With LDA, we obtain for a (110) slab of Co3Zn (P4/mmm, No. 123) (3.6 Å film) an E_vac − E_F of 4.9 eV. With rVV10, we obtain for a sheet of F6PdTa (C2/m, No. 12) (2 layers) an E_vac − E_F of 6.3 eV. With HSE06, we obtain for a (100) slab of Si10Ta2W3 (C2/m, No. 12) (12.5 Å film) an E_vac − E_F of 4.6 eV. Calculations on a (100) slab of Pt7Si2Zn (I4/mmm, No. 139) (7.9 Å film) with LDA yield an E_vac − E_F of 5.2 eV. With PBEsol, we obtain for a (10-10) slab of AlAu4MgZn2 (R-3m, No. 166) (5.2 Å film) an E_vac − E_F of 4.6 eV. Calculations on a (010) slab of Pt5W (Cmmm, No. 65) (11.7 Å film) with r2SCAN+SOC yield an E_vac − E_F of 5.1 eV. With r²SCAN, we obtain for the (100) surface of PdPtGe (I-4m2) (9.9 Å film) an E_vac − E_F of 4.9 eV. With HSE06, we obtain for a (100) slab of AlMg2Pd5 (Pbam, No. 55) (13.5 Å film) an E_vac − E_F of 4.0 eV. With PBEsol, we obtain for the (001) surface of CaMgAuAl (C2/m) (7.6 Å film) an E_vac − E_F of 3.3 eV. Calculations on a (100) slab of Ge2Ir2La (P4/nmm, No. 129) (8.5 Å film) with r²SCAN yield an E_vac − E_F of 4.0 eV. With HSEsol, we obtain for the (001) surface of V2Rh3 (Immm) (13.7 Å film) an E_vac − E_F of 4.0 eV. Calculations on a (11-20) slab of CoH6K2Mg (P-3m1, No. 164) (5.7 Å film) with LDA yield an E_vac − E_F of 2.6 eV.